Computed values

Within r²SCAN, a single layer of NbOI2-type TaOF2 (initialized with a polar distortion and relaxed) (remark: the same calculation in r2SCAN+rVV10 missed its lab check; it has no polar well) is found to have a polar displacement of the metals along the metal-oxygen chain axis of 0.000 Å.
Within harmonic transition-state theory on RPBE//rev-vdW-DF2, Ni(tmeda)Cl2* + AlI3* → Ni(tmeda)Cl* + AlClI3* on Al-terminated NiAl(100) (tmeda: tetramethylethylenediamine) (remark: the barrier may be far too high, as the path may not begin at the reactant's lowest pose; only an estimate, as no saddle converged; further bonds break past the saddle) is found to have a log10 of the forward rate constant in s⁻¹ (200 °C, per site at unit coverages) of 12.9, a log10 of the forward rate constant in s⁻¹ (300 °C, per site at unit coverages) of 13.0 and a log10 of the forward rate constant in s⁻¹ (400 °C, per site at unit coverages) of 13.0.
a free-standing (101) film of 7 cation layers cut from polar orthorhombic (Pca21) ZrO2 (polar axis c, bare) was studied in r2SCAN+rVV10 (remark: not checked against measurements; it may have no barrier to the lower form; only metastable; the k-mesh can miss a band edge), where its electron affinity (from the bulk band edge, polarization's positive face) equals 1.19 eV.
An O atom (bonded to 2 In and 1 Ga; 3.19 Å from the defect) at an O vacancy with one H 2.1 Å away (charge -1; as H on metal; the missing O was bonded to 1 In, 1 Ga and 1 Zn; the metals nearest to the vacant site are Zn at 1.5 Å, Ga at 1.6 Å, In at 2.4 Å, Ga at 3.1 Å and Zn at 3.3 Å) in amorphous In-Ga-Zn oxide (In:Ga:Zn = 1:3:2) was studied in HSE06 on r2SCAN geometries (remark: such values missed their lab check; a learned potential made the glass; the structure isn't a minimum in HSE06; metals trap two of the electrons, and in HSE06 such forms are almost never as stable as charge +1), where its quadrupole coupling C_Q of ¹⁷O equals 5.24 MHz.